First-principles data

| Crystal | Space group | System | Functional | Result | experiment |
|---|---|---|---|---|---|
| LaVN3 | P2_1/c, #14 | temperature: 900, bands: hse06, carriers: electrons, doping: 19 | AMSET without the carriers' screening of phonons (r2SCAN's bands fitted to HSE06's, with spin-orbit coupling) | S (AMSET, n_e = 10¹⁹ cm⁻³, T = 900 K) -518 μV/K; n-type PF_max at 900 K calculated with AMSET 1.2 μW/(cm K²); n-type PF_max at 900 K (AMSET, best axis) 1.9 μW/(cm K²); n-type power factor anisotropy at 900 K (AMSET, best-axis peak over worst-axis value at the same doping) 2.5; zT_max (n-type, 900 K, assumed κ_lat) 0.11 | - |
| BaPt | P6_3/mmc, #194 | - | GGA-PBEsol | net spin moment 0.00 μB/atom | - |
| Y2CSe | R-3m | - | HSE06 hybrid DFT | computed min. direct gap 0.85 eV | - |
| Co2MnGe | Fm-3m, #225 | - | Meep, on r2SCAN | dense L/S contrast of the mask 97.2 %; reticle-induced offset in best focus between two pitches 5.8 nm | - |
| Mg2V4O9 | P-1, #2 | - | r2SCAN+U | formation energy from the elements -2.64 eV per atom | - |
| Zr5Ge4 | P41212 | - | r2SCAN meta-GGA | ratio of the two largest principal plasma energies (smaller/larger) 1; integrated solar absorptance A_sol of an optically flat surface 49 %; luminous transmittance in daylight (10 nm film) 26 %; Q_LSP (−ε′/ε″) at 633 nm 0.00; reflectance at 633 nm 48 %; difference in reflectivity between polarization directions at a wavelength of 633 nm 2 points | - |
| BaCaAg | P2_1/c, #14 | - | GGA-PBEsol | incompressibility 22 GPa | - |
| Pd4AuB | C2/c | - | r2SCAN meta-GGA | electron–phonon coupling constant times mean square phonon energy 89.4 meV²; Allen-Dynes logarithmic average frequency ω_ln calculated with the r2SCAN functional 13.3 meV | - |
| Zr3SiO8 | P-43m, #215 | - | r2SCAN meta-GGA | theoretical density 5.61 g/cm^3; E_compound − E_competing phases 53 meV atom⁻¹; atomisation energy per atom 7.23 eV per atom | - |
| NiV2Te2O10 | P-1 | - | r2SCAN+U | theoretical density 5.35 g/cm^3; E_compound − E_competing phases -9 meV atom⁻¹ | - |
| La4Co | I41/amd | (112) surface, no spin | r2SCAN+rVV10 | electron work function 2.67 eV | - |
| Sc3AlSi2 | Immm, #71 | - | r2SCAN, Reuss's bound at 300 K | bulk modulus (Reuss bound) at 300 K calculated with r²SCAN 92.6 GPa | - |
| Ca2YAu3 | Cmmm | - | Ziman's formula (on r2SCAN's electron-phonon coupling, with PBEsol's spin-orbit correction) | temperature coefficient of the phonon-limited resistivity at 300 K 0.343 % per K | - |
| Sc12Ni5In | Immm, #71 | - | isotropic Eliashberg theory in r2SCAN | superconducting critical temperature T_c (isotropic Migdal–Eliashberg, r2SCAN) 2.9 K | - |
| double perovskite tricalcium tungstate | - | - | Boltzmann equation in r2SCAN | off-diagonal fraction κ_OD/κ_L at 300 K (BTE, r2SCAN) 22.97 %; ratio of maximum to minimum directional lattice thermal conductivity at 300 K from the Boltzmann transport equation with the r2SCAN functional 1.10; minimum over directions of the lattice thermal conductivity κ_l at 300 K from r2SCAN Boltzmann transport 2.62 W m-1 K-1; average frequency-normalised phonon broadening at 300 K at the r2SCAN level 3.9 %; lattice thermal conductivity (κ_xx + κ_yy + κ_zz)/3 at 300 K in r2SCAN 2.75 W m-1 K-1 | - |
| defect chalcopyrite HgIn2Te4 | I-4 | temperature: 300 | GGA-PBEsol | largest principal value of the PBEsol BTE lattice thermal conductivity tensor at 300 K 1.34 W m-1 K-1; average lattice thermal conductivity of the isotopically pure crystal at 300 K (BTE, PBEsol) 1.35 W m-1 K-1; relative contribution of four-phonon processes to the scattering of heat-carrying modes at 300 K, from the Boltzmann transport equation with the PBEsol functional 17.3 %; Λ_50 (PBEsol phonon BTE, 300 K) 37.6 nm; a-axis lattice thermal conductivity at 300 K (BTE, PBEsol) 1.34 W m-1 K-1; lattice thermal conductivity along the b axis at 300 K from the Boltzmann transport equation with PBEsol 1.34 W m-1 K-1 | - |
| ordered ZnSe0.25S0.75 | I-42m, #121 | temperature: 300 | r2SCAN meta-GGA | κ_L along c at 300 K (r2SCAN-BTE) 23.54 W m-1 K-1 | - |
| CoBe4 | I4/m | - | time-dependent r2SCAN | energy of the dominant peak in the electron energy-loss spectrum from time-dependent DFT 21.1 eV | - |
| Na5Ca2 | R-3m, #166 | (10-17) surface | GGA-PBEsol | surface energy per unit area 0.30 J/m2 | - |
| α-KGW | - | - | r2SCAN+U, with HSE06's ε∞ | top of the phonon spectrum at Γ with the LO–TO correction applied 944 cm-1 | - |
| Y3Co4 | C2/m, #12 | - | r2SCAN meta-GGA | net spin moment 0.00 μB/atom | - |
| eta-diiron carbide | - | - | r2SCAN+DMFT at 600 K with a fixed double counting | relative change in resistivity for a tenfold reduction in the assumed scattering rate 13 %; κ_e(600 K) from paramagnetic DMFT 14.1 W m-1 K-1 | - |
| alpha-GeSe | Pnma | - | rev-vdW-DF2 | theoretical density 5.36 g/cm^3; E_compound − E_competing phases 7 meV atom⁻¹ | density 5.6 g/cm³ |
| ZnMnTeO6 | P-31c, #163 | - | r2SCAN+U | theoretical density 5.92 g/cm^3; E_compound − E_competing phases -12 meV atom⁻¹ | - |
| TaGe2 | P6222 | - | r2SCAN, from the Fermi surface | directionally averaged Drude plasma energy 3.84 eV | - |
| InGeSe | R-3m, #166 | - | r2SCAN meta-GGA | e-ph coupling parameter for 0.1 doped holes per atom using the r²SCAN functional 0.47; logarithmic average phonon frequency ω_log at 0.1 holes per atom in r2SCAN 11.9 meV; superconducting critical temperature T_c at a hole doping of 0.1 per atom (anisotropic theory, r2SCAN) 2.1 K; superconducting T_c at 0.1 holes/atom (r2SCAN) 1.1 K | - |
| spinel magnesium cobaltite | - | (100) surface, treated as non-magnetic | r2SCAN meta-GGA | ionisation energy 4.87 eV | - |
| Ti2AsTe2 | R-3m, #166 | - | r2SCAN+rVV10 | formation energy from the elements -0.94 eV per atom | - |
| vanadium dioxide(M1) | - | - | Boltzmann equation in r2SCAN+U | proportion of κ_lat due to intermode phonon tunnelling at 300 K (Boltzmann transport, r²SCAN+U) 19.00 %; mean fractional phonon linewidth ⟨Γ/ω⟩ at T = 300 K from r²SCAN+U 4.3 % | - |
| Ba3Pd4Sb4 | C2/m, #12 | - | r2SCAN meta-GGA | theoretical density 7.26 g/cm^3; E_compound − E_competing phases -5 meV atom⁻¹; atomisation energy per atom 3.92 eV per atom; DOS at the Fermi level 0.45 per eV per atom | - |
| Zr6FeSn2 | P-62m, #189 | (10-10) surface | r2SCAN meta-GGA | surface energy per unit area 1.57 J/m2 | - |
| monoclinic Li2SnO3 | C2/c | - | r2SCAN meta-GGA | formation energy from the elements -2.06 eV per atom | - |